DFT results

| Crystal | Symmetry | System | Functional | Result | experiment |
|---|---|---|---|---|---|
| CuLiO2 | P3m1, no. 156 | - | PBEsol | calculated density 4.527 g cm⁻³; nearest-neighbor distance averaged over all atoms 1.922 angstrom; a 2.957 angstrom; c-axis length 4.964 angstrom; shortest interatomic distance involving Cu 1.938 angstrom | - |
| InY2N3 | C2/c, no. 15 | - | PBEsol | calculated density 6.729 g cm⁻³; nearest-neighbor distance averaged over all atoms 2.382 angstrom; a 5.835 angstrom; unit-cell parameter b 10.18 angstrom; c-axis length 5.889 angstrom; β (conventional cell) 109.2 degrees | - |
| CSi3 | Pmma, no. 51 | - | r2SCAN | calculated density 2.592 g cm⁻³; nearest-neighbor distance averaged over all atoms 1.998 angstrom; a 3.542 angstrom; unit-cell parameter b 7.126 angstrom; c-axis length 4.887 angstrom; average distance from the C site to its 4 nearest neighbors 1.954 angstrom | - |
| HfNiTi2Si4 | P4/mmm | - | PBEsol | calculated density 6.563 g cm⁻³; nearest-neighbor distance averaged over all atoms 2.692 angstrom; a 3.808 angstrom; c-axis length 7.770 angstrom; average distance from the Ni site to its 12 nearest neighbors 2.723 angstrom | - |
| ordered In0.75Al0.25 | P4/mmm, no. 123 | - | PBEsol | calculated density 6.600 g cm⁻³; nearest-neighbor distance averaged over all atoms 3.116 angstrom; a 3.273 angstrom; c-axis length 8.721 angstrom; average distance from the Al site to its 12 nearest neighbors 3.133 angstrom | - |
| Cd2HfSnO6 | R3 | - | PBE | calculated density 7.901 g cm⁻³; nearest-neighbor distance averaged over all atoms 2.106 angstrom; a 5.588 angstrom; c-axis length 14.41 angstrom; average distance from the Cd site to its 3 nearest neighbors 2.237 angstrom | - |
| HfCa2GeO6 | P4/mmm, no. 123 | - | PBEsol | calculated density 5.888 g cm⁻³; nearest-neighbor distance averaged over all atoms 2.059 angstrom; a 3.964 angstrom; c-axis length 7.668 angstrom; average distance from the Hf site to its 6 nearest neighbors 2.002 angstrom | - |
| ZrCoBi | F-43m | +1.5% biaxial strain in the (110) plane | r2SCAN | calculated density 9.902 g cm⁻³; nearest-neighbor distance averaged over all atoms 2.671 angstrom; distance from bismuth to the closest atom in its first coordination shell 2.682 angstrom; longest Bi bond length in the first coordination shell 2.708 angstrom; relative change in the (110) interplanar spacing -1.169 % | - |
| ZnSiO3 | Pnma, no. 62 | - | PBEsol | calculated density 5.623 g cm⁻³; nearest-neighbor distance averaged over all atoms 1.840 angstrom; a 4.927 angstrom; unit-cell parameter b 7.021 angstrom; c-axis length 4.830 angstrom; shortest interatomic distance involving Zn 1.995 angstrom | ZnSiO3 (ilmenite, R-3): density = 5.253 g/cm³ (X-ray density, powder X-ray diffraction) |
| ZrAl2CaO6 | R32, no. 155 | - | PBE | calculated density 4.615 g cm⁻³; nearest-neighbor distance averaged over all atoms 1.951 angstrom; a 5.254 angstrom; c-axis length 12.70 angstrom; average distance from the Ca site to its 3 nearest neighbors 2.251 angstrom | - |
| Zr2CN | P-3m1, no. 164 | - | r2SCAN | calculated density 6.869 g cm⁻³; nearest-neighbor distance averaged over all atoms 2.303 angstrom; a 3.294 angstrom; c-axis length 16.09 angstrom | - |
| L12 Pt3Ga | Pm-3m | - | PBEsol | calculated density 18.44 g cm⁻³; nearest-neighbor distance averaged over all atoms 2.752 angstrom; a 3.893 angstrom; average distance from the Ga site to its 12 nearest neighbors 2.752 angstrom | a = 3.892 Å (γ', AuCu3 type) |
| NaGaTe2 | I-42d | - | PBEsol | calculated density 4.365 g cm⁻³; nearest-neighbor distance averaged over all atoms 2.737 angstrom; a 7.176 angstrom; c-axis length 10.28 angstrom; average distance from the Na site to its 4 nearest neighbors 3.107 angstrom | - |
| YAgCs2Cl6 | Fm-3m, no. 225 | +1.5% uniaxial strain along [001] | PBEsol | calculated density 3.780 g cm⁻³; nearest-neighbor distance averaged over all atoms 2.835 angstrom; distance from chlorine to the closest atom in its first coordination shell 2.604 angstrom; longest Cl bond length in the first coordination shell 2.748 angstrom; mean lateral strain ε_lat -0.458 % | - |
| BiLiS2 | R-3m, no. 166 | - | r2SCAN | calculated density 5.435 g cm⁻³; nearest-neighbor distance averaged over all atoms 2.754 angstrom; a 3.958 angstrom; c-axis length 18.92 angstrom; average distance from the Li site to its 6 nearest neighbors 2.730 angstrom | - |
| BaSnO3 | I4/m | - | r2SCAN | calculated density 5.992 g cm⁻³; nearest-neighbor distance averaged over all atoms 2.101 angstrom; a 12.96 angstrom; c-axis length 4.013 angstrom; average distance from the Sn site to its 4 nearest neighbors 2.044 angstrom | BaSnO3 (cubic, Pm-3m): density = 7.24 g/cm³ (298 K) |
| Au | Im-3m, no. 229 | - | PBEsol | calculated density 19.25 g cm⁻³; a 3.239 angstrom | Au (native gold, Fm-3m): density = 19.3 g/cm³ |
| HfZr3O8 | P-4m2 | - | PBE | calculated density 5.544 g cm⁻³; nearest-neighbor distance averaged over all atoms 2.079 angstrom; a 4.025 angstrom; c-axis length 10.73 angstrom; average distance from the Zr site to its 6 nearest neighbors 2.110 angstrom | - |
| BiScSe2Te | R3m, no. 160 | - | PBE+D3(BJ) | calculated density 6.611 g cm⁻³; nearest-neighbor distance averaged over all atoms 2.823 angstrom; a 4.028 angstrom; c-axis length 28.93 angstrom; average distance from the Bi site to its 6 nearest neighbors 3.063 angstrom | - |
| ZnSnCs2Br6 | I4/m, no. 87 | - | PBE | calculated density 4.342 g cm⁻³; nearest-neighbor distance averaged over all atoms 2.947 angstrom; a 7.948 angstrom; c-axis length 11.25 angstrom; average distance from the Sn site to its 6 nearest neighbors 2.955 angstrom | - |
| hexagonal Rb3Sb | - | - | PBEsol | calculated density 3.293 g cm⁻³; nearest-neighbor distance averaged over all atoms 3.663 angstrom; a 6.291 angstrom; c-axis length 11.13 angstrom; average distance from the Rb site to its first coordination shell 3.990 angstrom | a = 6.28 Å (Na3As type); Rb3Sb (cubic): density = 3.64 g/cm³ (X-ray density) |
| In3GaS4 | Cm | - | PBE+D3(BJ) | calculated density 4.509 g cm⁻³; nearest-neighbor distance averaged over all atoms 2.456 angstrom; a 16.09 angstrom; unit-cell parameter b 3.797 angstrom; c-axis length 6.601 angstrom; β (conventional cell) 97.91 degrees | - |
| Co3SeSn2Te | R3m, no. 160 | - | PBEsol | calculated density 8.699 g cm⁻³; nearest-neighbor distance averaged over all atoms 2.418 angstrom; a 5.392 angstrom; c-axis length 14.12 angstrom; average distance from the Te site to its 3 nearest neighbors 2.412 angstrom | - |
| InAl3AsSb3 | R3m | - | PBE | calculated density 4.405 g cm⁻³; nearest-neighbor distance averaged over all atoms 2.643 angstrom; a 4.388 angstrom; c-axis length 43.13 angstrom; average distance from the In site to its 4 nearest neighbors 2.796 angstrom | - |
| Sn2C3Si3 | R3m | - | PBEsol | calculated density 4.474 g cm⁻³; nearest-neighbor distance averaged over all atoms 2.057 angstrom; a 3.603 angstrom; c-axis length 35.44 angstrom; average distance from the C site to its 4 nearest neighbors 2.095 angstrom | - |
| Ga4N3Sb | Amm2, no. 38 | - | PBEsol | calculated density 5.892 g cm⁻³; nearest-neighbor distance averaged over all atoms 2.028 angstrom; a 3.253 angstrom; unit-cell parameter b 7.514 angstrom; c-axis length 10.21 angstrom; average distance from the N site to its 4 nearest neighbors 2.071 angstrom | - |
| GaScYN3 | I4mm, no. 107 | - | PBEsol | calculated density 5.655 g cm⁻³; nearest-neighbor distance averaged over all atoms 2.127 angstrom; a 3.206 angstrom; c-axis length 14.03 angstrom; average distance from the Ga site to its 6 nearest neighbors 2.312 angstrom | - |
| Ag3Co | P-6m2, no. 187 | - | PBE | calculated density 9.790 g cm⁻³; nearest-neighbor distance averaged over all atoms 2.766 angstrom; a 2.826 angstrom; c-axis length 9.383 angstrom; average distance from the Ag site to its 12 nearest neighbors 2.861 angstrom | - |
| LuScO3 | R-3c, no. 167 | - | PBEsol | calculated density 6.888 g cm⁻³; nearest-neighbor distance averaged over all atoms 2.008 angstrom; a 5.595 angstrom; average distance from the Sc site to its 3 nearest neighbors 1.968 angstrom | - |
| Cu3Al | P63/mmc | - | r2SCAN | calculated density 7.485 g cm⁻³; nearest-neighbor distance averaged over all atoms 2.564 angstrom; a 5.166 angstrom; c-axis length 4.178 angstrom; shortest interatomic distance involving Cu 2.561 angstrom | - |
| ordered Ba1.5Sr0.5ZrNbO6 | I4mm, no. 107 | - | PBEsol | calculated density 6.317 g cm⁻³; nearest-neighbor distance averaged over all atoms 2.208 angstrom; a 5.818 angstrom; c-axis length 16.46 angstrom; average distance from the Nb site to its 6 nearest neighbors 2.041 angstrom | - |
| SnPbS2 | Fd-3m, no. 227 | - | PBEsol | calculated density 6.576 g cm⁻³; nearest-neighbor distance averaged over all atoms 2.892 angstrom; a 11.64 angstrom | SnPbS2 (teallite, Pnma): density = 6.36 g/cm³ (measured on mineral) |